Calculated properties

We ran r²SCAN+rVV10 on cubic perovskite barium zirconate and found that its theoretical density is 6.23 g cm⁻³, its energy above the convex hull of competing phases is -54 meV/atom and its E_coh per atom is 7.02 eV per atom. Measurements on BaZrO3 (Pm-3m) find a density of 6.26 g/cm³ (cubic, theoretical density).
We ran r2SCAN meta-GGA on Rh3Y2Ge (#166) and found that its theoretical density is 8.76 g cm⁻³, its energy above the convex hull of competing phases is -12 meV/atom, its E_coh per atom is 5.66 eV per atom and its DOS at the Fermi level is 0.53 per eV per atom.
We ran r2SCAN meta-GGA on YRhIn (P-62m) and found that its theoretical density is 8.03 g cm⁻³, its energy above the convex hull of competing phases is -24 meV/atom, its E_coh per atom is 4.82 eV per atom and its DOS at the Fermi level is 0.54 per eV per atom.
We ran r2SCAN meta-GGA on ZrSn2 (Fddd) and found that its theoretical density is 7.98 g cm⁻³, its energy above the convex hull of competing phases is -45 meV/atom, its E_coh per atom is 4.51 eV per atom and its DOS at the Fermi level is 0.34 per eV per atom.